First-principles data

Task: estimate the r2SCAN result for Mg5ZnGa in P4/mmm.
Answer: magnitude of e²qQ/h at the Ga site 14.2 MHz and maximum gallium nuclear quadrupole resonance (NQR) frequency 7.09 MHz

Task: estimate the r2SCAN result for orthorhombic ZrVMo14 in Cmmm, #65.
Answer: magnitude of e²qQ/h at the V site 0.893 MHz and maximum vanadium nuclear quadrupole resonance (NQR) frequency 0.172 MHz

Q: What does r2SCAN give for hexagonal Sr2Mg6Ge3 in P-62m, #189?
A: The magnitude of e²qQ/h at the Ge site is 20.8 MHz and the maximum germanium nuclear quadrupole resonance (NQR) frequency is 3.31 MHz.

Q: What does r2SCAN give for monoclinic Na2MnRh2Se6 in C2/m, #12?
A: The magnitude of e²qQ/h at the Mn site is 14.4 MHz, the maximum manganese nuclear quadrupole resonance (NQR) frequency is 3.84 MHz, the Vzz(Rh) is 2.37 ×10²¹ V/m² and the asymmetry parameter of the electric field gradient at Rh is 0.50.

Task: estimate the r2SCAN result for SrCaPd5Ge2 in P4/mmm.
Answer: magnitude of e²qQ/h at the Ca site 2.06 MHz, maximum calcium nuclear quadrupole resonance (NQR) frequency 0.440 MHz, Vzz(Ge) 4.61 ×10²¹ V/m², asymmetry parameter of the electric field gradient at Ge 0.00, magnitude of e²qQ/h at the Ge site 21.8 MHz and maximum germanium nuclear quadrupole resonance (NQR) frequency 3.64 MHz

Task: estimate the r2SCAN+U result for monoclinic CuMgMn3O8 in C2/m, #12.
Answer: magnitude of e²qQ/h at the Mg site 7.01 MHz and maximum magnesium nuclear quadrupole resonance (NQR) frequency 1.91 MHz

Task: estimate the r2SCAN+rVV10 result for monoclinic Y6GeTe3S2 in C2/m, #12.
Answer: magnitude of e²qQ/h at the S site 0.135 MHz and maximum sulfur nuclear quadrupole resonance (NQR) frequency 0.068 MHz

Task: estimate the r2SCAN result for orthorhombic Ni8Al2As in Immm, #71.
Answer: magnitude of e²qQ/h at the As site 76.4 MHz and maximum arsenic nuclear quadrupole resonance (NQR) frequency 38.2 MHz

Task: estimate the r2SCAN+U+rVV10 result for cubic Fr2NaMoBr6 in Fm-3m, #225.
Answer: magnitude of e²qQ/h at the Br site 186 MHz and maximum bromine nuclear quadrupole resonance (NQR) frequency 93.1 MHz

Q: What does r2SCAN give for orthorhombic ZrNbN2 in Pbcm, #57?
A: The magnitude of e²qQ/h at the Nb site is 12.9 MHz and the maximum niobium nuclear quadrupole resonance (NQR) frequency is 2.11 MHz.

Q: What does r2SCAN+rVV10 give for monoclinic Rb2CaHgBr6 in P2_1/c, #14?
A: The magnitude of e²qQ/h at the Ca site is 0.396 MHz and the maximum calcium nuclear quadrupole resonance (NQR) frequency is 0.079 MHz.

Task: estimate the r2SCAN result for scheelite-type PrAsO4.
Answer: magnitude of e²qQ/h at the O site 8.28 MHz and maximum oxygen nuclear quadrupole resonance (NQR) frequency 2.46 MHz

Task: estimate the r2SCAN result for hexagonal GdPdIn in P-62m, #189.
Answer: magnitude of e²qQ/h at the In site 68.8 MHz and maximum indium nuclear quadrupole resonance (NQR) frequency 11.4 MHz

Q: What does r2SCAN give for LaPtInGa2 in P4/nmm?
A: The magnitude of e²qQ/h at the In site is 187 MHz and the maximum indium nuclear quadrupole resonance (NQR) frequency is 31.1 MHz.

Task: estimate the r2SCAN+rVV10 result for trigonal PbCdZnCl6 in P-31c, #163.
Answer: magnitude of e²qQ/h at the Zn site 0.259 MHz, maximum zinc nuclear quadrupole resonance (NQR) frequency 0.078 MHz, Vzz(Cl) -9.69 ×10²¹ V/m², asymmetry parameter of the electric field gradient at Cl 0.33, magnitude of e²qQ/h at the Cl site 19.1 MHz and maximum chlorine nuclear quadrupole resonance (NQR) frequency 9.75 MHz

Q: What does r2SCAN+U give for trigonal CrUMoO6 in P-31c, #163?
A: The magnitude of e²qQ/h at the Mo site is 0.353 MHz, the maximum molybdenum nuclear quadrupole resonance (NQR) frequency is 0.106 MHz, the Vzz(O) is -5.00 ×10²¹ V/m², the asymmetry parameter of the electric field gradient at O is 0.70, the magnitude of e²qQ/h at the O site is 3.09 MHz and the maximum oxygen nuclear quadrupole resonance (NQR) frequency is 0.860 MHz.

Q: What does r2SCAN+rVV10 give for tetragonal LaEuTe4 in P4mm, #99?
A: The magnitude of e²qQ/h at the Eu site is 92.3 MHz and the maximum europium nuclear quadrupole resonance (NQR) frequency is 27.7 MHz.

Task: estimate the r2SCAN result for tetragonal LaHfIn6 in P4/mmm, #123.
Answer: magnitude of e²qQ/h at the Hf site 818 MHz and maximum hafnium nuclear quadrupole resonance (NQR) frequency 175 MHz

Q: What does r2SCAN+U+rVV10 give for Co(O2)F2 in P2/c?
A: The magnitude of e²qQ/h at the O site is 8.86 MHz, the maximum oxygen nuclear quadrupole resonance (NQR) frequency is 2.66 MHz, the Vzz(F) is -3.85 ×10²¹ V/m² and the asymmetry parameter of the electric field gradient at F is 0.02.

Q: What does r2SCAN give for NaBaPt2Pb4 in Amm2?
A: The magnitude of e²qQ/h at the Ba site is 55.9 MHz and the maximum barium nuclear quadrupole resonance (NQR) frequency is 30.1 MHz.

Q: What does r2SCAN+rVV10 give for triclinic C8H14O2N2 in P-1, #2?
A: The magnitude of e²qQ/h at the N site is 3.36 MHz and the maximum nitrogen nuclear quadrupole resonance (NQR) frequency is 2.85 MHz.

Q: What does r2SCAN give for CeBeSc2N4 in Cmcm?
A: The magnitude of e²qQ/h at the Sc site is 2.34 MHz and the maximum scandium nuclear quadrupole resonance (NQR) frequency is 0.500 MHz.

Q: What does r2SCAN give for hexagonal ScAgIn in P-62m, #189?
A: The magnitude of e²qQ/h at the In site is 143 MHz and the maximum indium nuclear quadrupole resonance (NQR) frequency is 21.9 MHz.

Q: What does r2SCAN give for CoRuP in P4/nmm?
A: The magnitude of e²qQ/h at the Ru site is 124 MHz, the maximum ruthenium nuclear quadrupole resonance (NQR) frequency is 37.1 MHz, the Vzz(P) is -2.81 ×10²¹ V/m² and the asymmetry parameter of the electric field gradient at P is 0.00.

Task: estimate the r2SCAN+rVV10 result for triclinic C4H12BKO12Sr in P1, #1.
Answer: magnitude of e²qQ/h at the Sr site 32.6 MHz, maximum strontium nuclear quadrupole resonance (NQR) frequency 5.39 MHz, Vzz(B) 0.64 ×10²¹ V/m², asymmetry parameter of the electric field gradient at B 0.30, magnitude of e²qQ/h at the B site 0.627 MHz and maximum boron nuclear quadrupole resonance (NQR) frequency 0.318 MHz

Q: What does r2SCAN give for orthorhombic LaZn3Ge in Cmcm, #63?
A: The magnitude of e²qQ/h at the Ge site is 9.57 MHz and the maximum germanium nuclear quadrupole resonance (NQR) frequency is 1.46 MHz.

Task: estimate the r2SCAN result for orthorhombic KMg2ReN4 in Pmn2_1, #31.
Answer: magnitude of e²qQ/h at the Mg site 6.49 MHz, maximum magnesium nuclear quadrupole resonance (NQR) frequency 1.94 MHz, Vzz(Re) -20.1 ×10²¹ V/m², asymmetry parameter of the electric field gradient at Re 0.33, magnitude of e²qQ/h at the Re site 945 MHz and maximum rhenium nuclear quadrupole resonance (NQR) frequency 278 MHz

Q: What does r2SCAN give for hexagonal Zr4BiAs2P in P-6m2, #187?
A: The magnitude of e²qQ/h at the As site is 14.5 MHz, the maximum arsenic nuclear quadrupole resonance (NQR) frequency is 7.23 MHz, the Vzz(P) is -0.91 ×10²¹ V/m² and the asymmetry parameter of the electric field gradient at P is 0.00.

Q: What does r2SCAN give for tetragonal ordered SrRh2In0.5Ga1.5 in P-4m2, #115?
A: The magnitude of e²qQ/h at the In site is 40.9 MHz and the maximum indium nuclear quadrupole resonance (NQR) frequency is 6.82 MHz.

Task: estimate the r2SCAN+rVV10 result for rhombohedral Na3CaIn3Cl8 in R-3m, #166.
Answer: magnitude of e²qQ/h at the Ca site 0.302 MHz, maximum calcium nuclear quadrupole resonance (NQR) frequency 0.065 MHz, Vzz(In) -2.79 ×10²¹ V/m², asymmetry parameter of the electric field gradient at In 0.22, magnitude of e²qQ/h at the In site 52.0 MHz and maximum indium nuclear quadrupole resonance (NQR) frequency 8.63 MHz

Q: What does r2SCAN give for orthorhombic Ca2Co(CN)2 in Ibam, #72?
A: The magnitude of e²qQ/h at the Co site is 66.3 MHz, the maximum cobalt nuclear quadrupole resonance (NQR) frequency is 14.2 MHz, the Vzz(C) is -3.56 ×10²¹ V/m², the asymmetry parameter of the electric field gradient at C is 0.74, the Vzz(N) is 2.27 ×10²¹ V/m² and the asymmetry parameter of the electric field gradient at N is 0.30.

Task: estimate the r2SCAN result for monoclinic ordered HgGeAs0.5P1.5 in C2, #5.
Answer: magnitude of e²qQ/h at the As site 111 MHz and maximum arsenic nuclear quadrupole resonance (NQR) frequency 59.8 MHz